Calculations on C at the asymmetric 35.4° grain boundary (1 -4 1)/(-11 -4 5) (Σ27) in bcc Mo (lowest arrangement found, 3.17 solute atoms per nm²) with DFT-r2SCAN (remark: not checked against measurements; the solute changed the boundary's structure) yield a segregation energy from its most stable site in bulk Mo (negative if bound) (mean per solute atom) of -2.41 eV.